Computed values

r2SCAN predicts that V_Al[0] (site 1 of 4) in Ga3Al4As7 (space group Cm) (28-atom simulation cell) (remark: doubtful: the moment doesn't fit the electron count, so bands are partly filled on this k-mesh) has a calculated largest spacing between adjacent energy levels near the Fermi level of 1.067 eV and a calculated energy separation between the highest filled and lowest empty states of 0.000 eV. PBEsol predicts that Sb_Au[0] (4-fold site) in Au3Sb2 (space group P21/c) (30-atom simulation cell) has a density of electronic states g(E) within roughly 0.4 eV on either side of the Fermi level of 0.369 states/eV per atom.